Relaxed structures from a DFT study of an O vacancy near the interface of monoclinic HfO2(001) on amorphous SiO2

They can include metastable forms and reference structures, such as a clean host or a free molecule. Learned potentials proposed many of the starting structures, and made any amorphous part.

A reaction's end (H2Hf50O177Si39), relaxed in r2SCAN under constraints:
268
Lattice="11.4649 0 0 0.1224 11.5557 0 0 0 26.6217" pbc="T T T"
O 10.537 1.888 0.14
O 0.647 4.102 0.12
H 7.459 6.12 0.125
O 2.856 8.643 0.104
O 8.006 8.944 0.123
O 3.451 11.338 0.083
H 5.768 7.66 0.172
O 1.188 6.788 0.279
O 6.122 4.126 0.376
O 9.716 5.278 0.424
O 2.821 2.318 0.531
O 0.577 9.363 0.518
O 7.466 0.254 0.641
Hf 5.71 11.37 0.654
Hf 9.977 9.056 0.976
Hf 3.104 6.741 1.159
Hf 0.813 2.247 1.261
Hf 7.735 4.612 1.256
Hf 9.126 0.837 1.414
Hf 4.729 3.172 1.411
Hf 2.401 10.13 1.541
Hf 11.467 5.545 1.611
Hf 6.863 7.945 1.643
O 1.208 0.329 1.794
O 8.325 2.702 1.823
O 3.658 4.925 1.86
O 5.876 9.694 1.881
O 10.597 7.354 2.024
O 5.457 1.444 2.39
O 10.13 10.705 2.419
O 0.872 3.794 2.594
O 7.743 6.172 2.622
O 3.22 8.357 2.567
O 8.597 8.682 2.716
O 10.828 1.746 2.767
O 1.684 6.274 2.777
O 3.864 10.935 2.788
O 6.274 4.028 2.865
O 3.484 2.822 3.248
O 10.274 5.107 3.244
O 5.677 7.442 3.248
O 8.125 0.554 3.291
O 1.231 9.743 3.275
Hf 0.203 0.001 3.672
Hf 7.154 2.305 3.67
Hf 2.615 4.589 3.738
Hf 9.463 6.987 3.743
Hf 4.842 9.323 3.709
Hf 3.98 1.037 4.043
Hf 8.662 10.309 4.092
Hf 10.845 3.336 4.189
Hf 6.298 5.665 4.2
Hf 1.741 7.958 4.16
O 1.935 0.765 4.433
O 8.848 3.029 4.54
O 4.304 5.33 4.543
O 6.65 9.936 4.469
O 11.222 7.542 4.585
O 5.867 1.313 5.041
O 1.296 3.622 5.134
O 3.631 8.245 5.148
O 10.537 10.545 5.059
O 8.207 5.931 5.18
O 4.38 10.71 5.343
O 11.141 1.464 5.356
O 6.596 3.794 5.417
O 2.039 6.078 5.412
O 8.943 8.385 5.38
O 3.594 2.046 5.915
O 1.349 8.985 5.929
O 8.264 11.299 5.919
O 10.487 4.39 5.978
O 5.926 6.681 6.004
Hf 1.59 1.727 6.301
Hf 6.27 10.949 6.297
Hf 8.47 4.054 6.376
Hf 3.908 6.351 6.385
Hf 10.835 8.617 6.36
Hf 9.888 0.409 6.722
Hf 5.316 2.742 6.727
Hf 3.111 9.652 6.745
Hf 0.763 5.058 6.807
Hf 7.689 7.343 6.81
O 6.724 9.133 7.127
O 2.144 11.44 7.056
O 8.97 2.231 7.153
O 4.386 4.546 7.169
O 11.311 6.856 7.25
O 6.202 1.037 7.664
O 1.648 3.348 7.728
O 10.87 10.271 7.655
O 8.565 5.648 7.806
O 3.994 7.957 7.769
O 4.771 10.514 7.936
O 0.096 1.28 7.96
O 7.013 3.615 8.018
O 2.436 5.914 8.044
O 9.34 8.189 8.036
O 8.808 0.07 8.523
O 4.268 2.425 8.548
O 1.994 9.291 8.506
O 11.144 4.702 8.639
O 6.635 7.017 8.678
Hf 7.906 1.865 8.921
Hf 1.084 11.106 8.887
Hf 3.318 4.206 8.986
Hf 5.657 8.806 8.951
Hf 10.222 6.513 9.084
Hf 4.696 0.594 9.293
Hf 0.155 2.885 9.385
Hf 9.369 9.823 9.368
Hf 7.092 5.199 9.458
Hf 2.486 7.555 9.46
O 2.701 0.24 9.681
O 7.383 9.519 9.741
O 9.631 2.424 9.888
O 5.086 4.875 9.88
O 0.523 7.098 9.93
O 11.251 10.123 10.211
O 6.581 0.834 10.262
O 2.019 3.168 10.314
O 8.958 5.386 10.434
O 4.419 7.728 10.396
O 5.127 10.228 10.52
O 0.454 0.986 10.552
O 7.33 3.288 10.554
O 2.82 5.599 10.641
O 9.68 7.928 10.716
O 4.309 1.613 11.081
O 2.104 8.851 11.106
O 8.955 10.96 11.138
O 11.247 3.856 11.271
Hf 2.305 1.202 11.541
O 6.7 6.114 11.517
Hf 9.21 3.617 11.614
Hf 4.696 5.915 11.641
Hf 7.051 10.454 11.614
Hf 0.108 8.263 11.708
Hf 6.122 2.189 11.807
Hf 10.737 11.54 11.836
Hf 3.846 9.466 11.909
Hf 1.552 4.583 12.035
Hf 8.402 7.019 12.367
O 7.529 8.756 12.376
O 3.023 11.143 12.373
O 4.996 3.845 12.501
O 1.454 6.893 12.576
O 10.984 9.84 12.715
O 9.626 1.654 12.816
O 7.2 0.664 12.892
O 2.526 2.881 12.855
O 4.003 7.713 13.009
O 0.681 0.656 13.148
O 7.593 3.071 13.067
O 9.357 4.923 13.114
O 10.468 7.073 13.146
O 5.455 10.495 13.096
O 3.275 5.394 13.274
O 4.758 1.579 13.621
Si 3.985 3.085 13.553
Si 2.707 6.888 13.595
Si 8.234 1.703 13.667
O 0.481 4.786 13.658
Si 10.597 5.599 13.929
Si 5.015 0.029 14.254
O 8.025 6.905 14.334
O 1.587 9.819 14.259
Si 0.815 11.284 14.464
O 3.868 3.517 15.059
O 2.295 7.402 15.075
O 3.916 10.99 15.09
O 10.772 11.02 15.058
O 8.18 1.677 15.29
O 6.116 0.244 15.404
O 10.446 5.475 15.531
Si 1.581 8.79 15.528
O 8.927 9.09 15.514
O 1.516 0.417 15.701
Si 8.155 7.659 15.736
O 11.489 8.613 15.896
Si 10.317 9.749 15.975
Si 6.865 1.387 16.251
Si 2.88 11.113 16.308
O 5.97 2.742 16.448
O 6.69 7.901 16.352
Si 4.577 3.592 16.495
O 2.381 9.602 16.696
O 4.74 5.173 16.777
O 8.904 6.857 16.959
Si 10.187 5.886 17.065
O 3.49 2.981 17.511
O 10.198 10.274 17.482
O 3.41 0.322 17.559
O 4.488 7.741 17.579
O 7.187 0.777 17.712
O 11.449 6.698 17.67
Si 6.006 8.325 17.738
Si 4.081 6.191 17.865
O 6.267 9.907 17.87
O 2.487 6.049 17.953
O 10.008 4.628 18.111
Si 3.053 1.691 18.362
O 1.475 1.685 18.672
Si 7.006 11.072 18.718
Si 1.133 6.393 18.755
O 6.548 7.658 19.128
Si 10.042 10.547 19.052
O 4.739 5.733 19.266
O 10.721 0.341 19.419
O 8.445 10.652 19.36
Si 10.681 4.347 19.59
O 0.634 5.138 19.647
O 3.953 1.741 19.682
O 1.356 7.683 19.687
Si 0.354 1.447 19.822
O 10.976 2.809 19.948
O 10.75 9.352 19.895
O 5.937 11.395 19.884
Si 6.005 6.407 20.001
O 7.204 5.339 20.14
Si 0.726 8.912 20.502
O 1.814 10.127 20.454
Si 4.808 0.814 20.682
O 9.705 4.879 20.76
O 1.155 1.002 21.183
Si 8.232 5.055 21.36
O 5.818 1.773 21.482
O 5.431 6.81 21.471
O 3.667 0.02 21.556
Si 2.188 11.253 21.577
O 7.711 3.679 22.099
O 5.157 4.213 22.089
O 0.525 8.506 22.062
O 8.204 6.377 22.317
Si 6.239 3.035 22.378
Si 5.076 5.744 22.637
O 1.72 10.63 23.022
O 3.655 5.962 23.329
Si 0.739 9.366 23.412
O 6.161 5.875 23.826
Si 7.551 6.674 23.789
O 6.139 2.421 23.888
O 10.788 9.869 23.976
O 7.27 8.197 24.233
O 10.158 0.771 24.352
O 11.271 3.067 24.471
O 1.944 4.519 24.475
O 8.299 10.491 24.514
O 3.573 1.489 24.598
O 1.329 8.421 24.592
Si 3.39 5.173 24.729
O 11.088 5.657 24.824
O 8.554 5.944 24.795
Si 9.825 10.836 24.824
Si 4.911 2.413 24.921
O 4.368 3.916 24.993
Si 0.513 4.372 25.122
Si 11.123 1.675 25.233
Si 7.325 9.435 25.292
O 1.16 1.118 25.678
Si 9.839 6.234 25.683
O 5.97 10.216 25.673
Si 2.796 1.13 25.977
O 3.548 6.128 25.977
O 10.199 7.755 26.023
Si 1.347 8.277 26.187
O 5.268 1.784 26.388
O 10.006 10.828 26.44

A reaction's end (H2Hf50O177Si39), relaxed in r2SCAN:
268
Lattice="11.4649 0 0 0.1224 11.5557 0 0 0 26.6217" pbc="T T T"
O 10.495 1.867 0.121
O 0.543 4.108 0.106
O 2.851 8.664 0.105
O 7.922 8.871 0.115
O 3.427 11.332 0.083
O 1.193 6.769 0.239
O 6.104 4.128 0.315
H 7.08 6.412 0.424
O 2.777 2.314 0.52
O 9.63 5.337 0.492
O 0.555 9.343 0.523
O 7.424 0.219 0.671
Hf 5.653 11.336 0.694
H 5.12 7.24 0.963
Hf 9.949 9.046 0.974
Hf 3.26 6.759 1.107
Hf 0.774 2.246 1.246
Hf 7.693 4.601 1.234
Hf 9.087 0.83 1.411
Hf 4.716 3.165 1.394
Hf 11.516 5.584 1.61
Hf 2.388 10.124 1.552
Hf 6.847 7.842 1.651
O 1.181 0.328 1.786
O 8.286 2.726 1.797
O 3.634 4.901 1.807
O 5.814 9.615 1.822
O 10.597 7.376 2.022
O 5.462 1.447 2.384
O 10.098 10.692 2.409
O 0.885 3.792 2.572
O 7.769 6.123 2.649
O 3.232 8.369 2.585
O 8.541 8.654 2.708
O 3.885 10.96 2.748
O 10.804 1.755 2.754
O 6.255 4.037 2.832
O 1.706 6.287 2.771
O 3.503 2.832 3.244
O 8.139 0.582 3.303
O 10.329 5.136 3.266
O 1.23 9.751 3.282
O 5.818 7.502 3.424
Hf 0.196 0.008 3.666
Hf 7.138 2.318 3.671
Hf 2.614 4.598 3.719
Hf 9.467 6.985 3.748
Hf 4.849 9.319 3.704
Hf 3.977 1.039 4.035
Hf 8.653 10.308 4.085
Hf 10.847 3.349 4.178
Hf 6.313 5.659 4.231
Hf 1.755 7.952 4.153
O 1.93 0.772 4.417
O 6.643 10.012 4.433
O 8.844 3.061 4.516
O 4.305 5.357 4.516
O 11.225 7.556 4.577
O 5.864 1.319 5.038
O 10.535 10.549 5.05
O 1.302 3.627 5.12
O 8.225 5.935 5.2
O 3.642 8.241 5.156
O 11.138 1.467 5.345
O 4.369 10.713 5.329
O 6.596 3.784 5.404
O 2.038 6.079 5.407
O 8.938 8.395 5.372
O 3.59 2.036 5.914
O 1.355 8.98 5.93
O 8.266 11.288 5.922
O 10.493 4.372 5.988
O 5.937 6.614 6.067
Hf 1.587 1.729 6.293
Hf 6.267 10.956 6.287
Hf 8.476 4.054 6.375
Hf 3.908 6.352 6.385
Hf 10.84 8.619 6.351
Hf 9.89 0.408 6.714
Hf 5.311 2.74 6.724
Hf 3.112 9.652 6.741
Hf 0.767 5.059 6.801
Hf 7.696 7.341 6.817
O 2.137 11.44 7.045
O 8.961 2.225 7.137
O 6.705 9.123 7.099
O 4.362 4.53 7.152
O 11.306 6.854 7.242
O 10.873 10.271 7.649
O 6.203 1.037 7.659
O 1.647 3.346 7.722
O 8.571 5.642 7.815
O 3.996 7.954 7.771
O 4.77 10.517 7.928
O 0.093 1.283 7.952
O 7.01 3.618 8.01
O 2.437 5.915 8.043
O 9.342 8.19 8.033
O 8.817 0.074 8.522
O 4.272 2.424 8.548
O 2 9.294 8.507
O 11.153 4.706 8.642
O 6.658 7.03 8.698
Hf 7.905 1.866 8.913
Hf 5.657 8.805 8.945
Hf 1.084 11.107 8.879
Hf 3.317 4.203 8.982
Hf 10.224 6.511 9.082
Hf 4.698 0.59 9.289
Hf 0.156 2.885 9.379
Hf 9.374 9.825 9.362
Hf 7.096 5.2 9.458
Hf 2.489 7.556 9.458
O 2.701 0.243 9.672
O 7.384 9.534 9.723
O 9.63 2.433 9.876
O 5.086 4.882 9.87
O 0.525 7.1 9.926
O 11.256 10.122 10.208
O 6.584 0.833 10.257
O 2.019 3.166 10.309
O 8.96 5.388 10.44
O 4.423 7.728 10.397
O 0.454 0.985 10.546
O 7.33 3.287 10.549
O 5.128 10.226 10.514
O 2.82 5.596 10.641
O 9.682 7.925 10.718
O 4.311 1.608 11.078
O 2.106 8.845 11.109
O 8.959 10.954 11.136
O 11.248 3.852 11.271
Hf 2.307 1.199 11.533
O 6.701 6.103 11.523
Hf 9.211 3.615 11.61
Hf 4.696 5.912 11.639
Hf 7.053 10.451 11.605
Hf 0.11 8.255 11.709
Hf 6.123 2.186 11.803
Hf 10.742 11.533 11.833
Hf 3.85 9.46 11.907
Hf 1.551 4.58 12.036
Hf 8.407 7.013 12.363
O 7.523 8.746 12.36
O 3.025 11.138 12.364
O 4.996 3.84 12.499
O 1.456 6.884 12.576
O 10.988 9.834 12.714
O 9.629 1.648 12.808
O 2.527 2.877 12.85
O 7.202 0.658 12.886
O 4.003 7.707 13.01
O 0.687 0.654 13.143
O 7.595 3.064 13.063
O 9.355 4.917 13.114
O 5.457 10.489 13.091
O 10.473 7.064 13.151
O 3.277 5.388 13.278
Si 3.984 3.079 13.549
O 4.762 1.573 13.615
Si 2.708 6.882 13.597
Si 8.238 1.696 13.659
O 0.481 4.781 13.663
Si 10.593 5.588 13.935
Si 5.02 0.024 14.248
O 8.047 6.914 14.337
O 1.589 9.819 14.259
Si 0.824 11.287 14.461
O 3.858 3.495 15.059
O 2.29 7.4 15.076
O 3.922 10.985 15.087
O 10.78 11.03 15.055
O 8.187 1.668 15.283
O 6.122 0.236 15.399
O 10.427 5.44 15.537
Si 1.581 8.79 15.528
O 8.926 9.114 15.511
O 1.526 0.417 15.699
Si 8.179 7.67 15.737
O 11.488 8.623 15.902
Si 10.321 9.764 15.976
Si 6.871 1.381 16.243
Si 2.888 11.11 16.306
O 5.978 2.738 16.433
O 6.714 7.882 16.363
Si 4.583 3.583 16.486
O 2.389 9.599 16.694
O 4.746 5.167 16.753
O 8.958 6.897 16.962
Si 10.212 5.888 17.069
O 3.511 2.978 17.521
O 10.202 10.29 17.483
O 3.418 0.319 17.558
O 11.519 6.659 17.63
O 4.518 7.725 17.602
O 7.187 0.777 17.709
Si 6.033 8.319 17.747
Si 4.127 6.168 17.876
O 6.285 9.902 17.864
O 2.539 6.019 18.015
O 10 4.669 18.159
Si 3.065 1.687 18.366
O 1.486 1.685 18.674
Si 7.011 11.072 18.716
Si 1.163 6.386 18.764
O 6.591 7.665 19.138
Si 10.047 10.557 19.054
O 4.839 5.688 19.243
O 10.727 0.348 19.425
O 8.45 10.662 19.364
Si 10.689 4.364 19.626
O 3.959 1.731 19.691
O 0.639 5.158 19.677
O 1.358 7.698 19.671
Si 0.364 1.453 19.824
O 10.989 2.818 19.944
O 10.749 9.357 19.895
O 5.934 11.381 19.879
Si 6.06 6.408 20.009
O 7.28 5.379 20.208
Si 0.727 8.916 20.499
O 1.81 10.133 20.455
Si 4.81 0.796 20.687
O 9.741 4.862 20.838
O 1.162 1.01 21.187
Si 8.269 5.034 21.442
O 5.829 1.74 21.496
O 5.435 6.807 21.461
O 3.667 0.008 21.563
Si 2.184 11.254 21.583
O 5.162 4.194 22.034
O 7.713 3.646 22.129
O 0.529 8.501 22.058
Si 6.228 3.018 22.379
O 8.247 6.304 22.471
Si 5.037 5.718 22.592
O 1.703 10.631 23.024
O 3.592 5.908 23.238
Si 0.729 9.36 23.412
O 6.076 5.847 23.823
O 6.089 2.442 23.898
Si 7.464 6.643 23.866
O 10.765 9.85 23.961
O 7.166 8.183 24.238
O 10.124 0.746 24.341
O 11.264 3.033 24.448
O 1.835 4.64 24.483
O 8.27 10.456 24.505
O 3.531 1.465 24.589
O 1.317 8.425 24.597
Si 3.327 5.194 24.68
O 10.889 5.591 24.791
Si 9.797 10.809 24.811
Si 4.85 2.411 24.918
O 4.252 3.898 24.97
O 8.33 5.965 25.034
Si 0.414 4.379 25.11
Si 11.094 1.649 25.22
Si 7.279 9.428 25.289
O 1.124 1.089 25.676
Si 9.744 6.24 25.727
O 5.925 10.191 25.689
O 3.575 6.189 25.882
Si 2.76 1.115 25.975
O 10.151 7.758 26.007
Si 1.348 8.265 26.196
O 5.221 1.782 26.383
O 9.96 10.801 26.429

A reaction's end (H2Hf50O177Si39), relaxed in HSE06 under constraints:
268
Lattice="11.4649 0 0 0.1224 11.5557 0 0 0 26.6217" pbc="T T T"
O 10.542 1.881 0.143
O 0.636 4.098 0.123
H 7.435 6.112 0.127
O 2.848 8.639 0.11
O 8.016 8.933 0.112
O 3.456 11.337 0.091
H 5.766 7.674 0.168
O 1.192 6.785 0.283
O 6.13 4.103 0.38
O 9.71 5.284 0.429
O 2.823 2.317 0.538
O 0.579 9.359 0.524
O 7.472 0.261 0.642
Hf 5.722 11.369 0.648
Hf 9.983 9.056 0.976
Hf 3.107 6.744 1.16
Hf 0.818 2.246 1.263
Hf 7.732 4.609 1.262
Hf 9.127 0.841 1.421
Hf 4.729 3.173 1.418
Hf 2.401 10.13 1.547
Hf 11.466 5.55 1.613
Hf 6.867 7.95 1.64
O 1.214 0.331 1.803
O 8.329 2.705 1.834
O 3.663 4.93 1.868
O 5.881 9.698 1.883
O 10.598 7.355 2.031
O 5.457 1.451 2.396
O 10.128 10.71 2.42
O 0.87 3.799 2.594
O 7.742 6.176 2.625
O 3.217 8.36 2.57
O 8.601 8.683 2.712
O 10.837 1.747 2.766
O 1.689 6.275 2.774
O 3.865 10.931 2.795
O 6.283 4.031 2.866
O 3.486 2.824 3.248
O 10.277 5.11 3.244
O 5.678 7.445 3.238
O 8.129 0.557 3.292
O 1.233 9.745 3.276
Hf 0.206 0 3.672
Hf 7.155 2.305 3.67
Hf 2.617 4.589 3.735
Hf 9.464 6.985 3.743
Hf 4.845 9.321 3.707
Hf 3.978 1.037 4.046
Hf 8.661 10.31 4.094
Hf 10.844 3.337 4.191
Hf 6.298 5.669 4.202
Hf 1.739 7.958 4.162
O 1.936 0.769 4.438
O 8.849 3.031 4.544
O 4.305 5.332 4.547
O 6.652 9.938 4.472
O 11.222 7.546 4.589
O 5.864 1.318 5.044
O 1.293 3.627 5.135
O 3.626 8.251 5.148
O 10.533 10.551 5.059
O 8.201 5.938 5.181
O 4.388 10.709 5.342
O 11.147 1.465 5.354
O 6.601 3.795 5.414
O 2.045 6.079 5.408
O 8.948 8.386 5.377
O 3.595 2.049 5.911
O 1.351 8.987 5.927
O 8.266 11.302 5.915
O 10.488 4.394 5.973
O 5.926 6.689 5.997
Hf 1.594 1.732 6.298
Hf 6.274 10.955 6.294
Hf 8.474 4.058 6.372
Hf 3.912 6.358 6.38
Hf 10.838 8.622 6.358
Hf 9.888 0.416 6.723
Hf 5.316 2.75 6.726
Hf 3.111 9.659 6.745
Hf 0.762 5.064 6.806
Hf 7.688 7.35 6.81
O 6.726 9.139 7.13
O 2.143 11.444 7.057
O 8.971 2.235 7.154
O 4.387 4.551 7.17
O 11.31 6.86 7.251
O 6.198 1.044 7.665
O 1.645 3.354 7.728
O 10.867 10.277 7.654
O 8.559 5.656 7.801
O 3.99 7.964 7.766
O 4.776 10.517 7.933
O 0.1 1.283 7.957
O 7.018 3.617 8.011
O 2.441 5.916 8.037
O 9.344 8.191 8.034
O 8.807 0.073 8.518
O 4.27 2.431 8.541
O 1.998 9.298 8.504
O 11.145 4.705 8.629
O 6.634 7.022 8.668
Hf 7.905 1.867 8.915
Hf 5.658 8.809 8.945
Hf 1.084 11.109 8.882
Hf 3.319 4.208 8.979
Hf 10.222 6.512 9.078
Hf 4.694 0.598 9.29
Hf 0.152 2.889 9.383
Hf 9.366 9.826 9.368
Hf 7.09 5.204 9.453
Hf 2.481 7.558 9.455
O 2.699 0.254 9.675
O 7.381 9.524 9.744
O 9.63 2.428 9.885
O 5.087 4.882 9.877
O 0.521 7.101 9.929
O 11.246 10.135 10.207
O 6.575 0.844 10.261
O 2.013 3.18 10.313
O 8.954 5.384 10.418
O 4.414 7.738 10.39
O 7.333 3.291 10.543
O 5.129 10.231 10.516
O 0.46 0.992 10.553
O 2.824 5.604 10.633
O 9.685 7.925 10.717
O 4.308 1.624 11.07
O 2.102 8.842 11.102
O 8.956 10.959 11.136
O 11.244 3.864 11.258
Hf 2.312 1.211 11.533
O 6.701 6.125 11.507
Hf 9.21 3.621 11.6
Hf 4.697 5.924 11.629
Hf 7.052 10.459 11.611
Hf 0.106 8.261 11.706
Hf 6.118 2.201 11.802
Hf 10.741 11.54 11.834
Hf 3.842 9.47 11.901
Hf 1.548 4.591 12.027
Hf 8.396 7.028 12.378
O 7.523 8.763 12.38
O 3.012 11.142 12.352
O 4.999 3.859 12.494
O 1.451 6.883 12.572
O 10.998 9.842 12.708
O 9.62 1.652 12.81
O 7.191 0.674 12.886
O 2.53 2.892 12.851
O 3.996 7.708 12.993
O 7.6 3.074 13.05
O 9.344 4.94 13.094
O 5.445 10.51 13.089
O 0.67 0.648 13.157
O 10.465 7.075 13.154
O 3.273 5.392 13.264
Si 3.986 3.11 13.546
O 4.764 1.602 13.602
O 0.467 4.784 13.643
Si 2.706 6.885 13.584
Si 8.23 1.708 13.657
Si 10.585 5.594 13.921
Si 5.013 0.054 14.238
O 8.019 6.909 14.342
O 1.586 9.816 14.261
Si 0.797 11.268 14.465
O 3.888 3.528 15.055
O 2.302 7.404 15.062
O 10.759 10.992 15.062
O 3.898 11.054 15.069
O 8.172 1.686 15.279
O 6.11 0.258 15.391
O 10.429 5.437 15.519
Si 1.603 8.792 15.529
O 8.954 9.05 15.557
O 1.481 0.397 15.713
Si 8.161 7.631 15.757
O 11.524 8.62 15.938
Si 10.334 9.733 16.003
Si 6.864 1.391 16.244
Si 2.873 11.124 16.296
O 6.705 7.891 16.38
O 5.972 2.743 16.456
Si 4.58 3.591 16.499
O 2.43 9.598 16.675
O 4.735 5.166 16.797
O 8.897 6.798 16.964
Si 10.184 5.835 17.058
O 3.488 2.971 17.501
O 10.21 10.273 17.502
O 3.388 0.324 17.556
O 11.451 6.645 17.649
O 4.499 7.73 17.595
O 7.186 0.767 17.697
Si 6.012 8.317 17.758
Si 4.082 6.185 17.884
O 6.271 9.898 17.89
O 2.49 6.049 17.977
O 10.014 4.585 18.111
Si 3.045 1.691 18.36
O 1.472 1.695 18.681
Si 7.009 11.075 18.717
Si 1.12 6.377 18.755
O 6.55 7.653 19.147
Si 10.042 10.555 19.066
O 4.74 5.729 19.281
O 10.721 0.347 19.426
O 8.446 10.666 19.362
Si 10.678 4.33 19.597
O 3.948 1.734 19.677
O 0.623 5.13 19.654
O 1.311 7.676 19.678
Si 0.359 1.443 19.833
O 10.736 9.366 19.923
O 5.945 11.41 19.88
O 10.983 2.802 19.977
Si 6.003 6.404 20.016
O 7.196 5.333 20.154
Si 0.711 8.903 20.511
O 1.812 10.103 20.457
Si 4.804 0.813 20.677
O 9.693 4.864 20.756
O 1.162 0.98 21.182
Si 8.227 5.042 21.367
O 3.669 0.003 21.54
O 5.799 1.775 21.487
O 5.426 6.81 21.481
Si 2.193 11.231 21.572
O 7.705 3.666 22.101
O 5.16 4.216 22.1
O 0.522 8.493 22.07
O 8.208 6.361 22.325
Si 6.231 3.031 22.382
Si 5.076 5.745 22.646
O 1.73 10.611 23.017
O 3.655 5.959 23.336
Si 0.743 9.358 23.413
O 6.16 5.886 23.829
Si 7.551 6.68 23.787
O 6.127 2.418 23.89
O 10.797 9.872 23.973
O 7.269 8.205 24.218
O 10.17 0.767 24.358
O 11.284 3.056 24.474
O 1.937 4.536 24.485
O 8.31 10.486 24.509
O 3.567 1.488 24.604
O 1.328 8.422 24.599
Si 3.387 5.175 24.734
O 11.07 5.641 24.825
O 8.546 5.968 24.808
Si 9.833 10.833 24.822
Si 4.902 2.412 24.923
O 4.357 3.912 24.995
Si 0.507 4.367 25.126
Si 11.131 1.67 25.241
Si 7.334 9.433 25.286
O 1.167 1.122 25.697
Si 9.837 6.235 25.689
O 5.985 10.216 25.671
Si 2.805 1.13 25.989
O 3.551 6.124 25.983
O 10.221 7.747 26.033
Si 1.341 8.273 26.193
O 5.253 1.778 26.388
O 10.007 10.82 26.437
